DFT results

C$_{2}$WZr (Pmm2, no. 25), ε_[001] = -2%, uniaxial
functional: MACE-MPA-0 (machine-learned potential)
energy relative to the unstrained structure: 5.645 meV/atom
uniaxial normal stress (compression negative): -7.852 GPa